Simulation summary

| Compound | Symmetry | Method | Remark | ΔH$_f$ [eV per atom] |
|---|---|---|---|---|
| rhombohedral Ge1 Li2 S6 W1 | R3 | PBEsol | - | -0.62 |
| SrCd2Si2 | P-3m1 | PBE+D3 | doubtful: it includes the strain energy of another functional's geometry | -0.01 |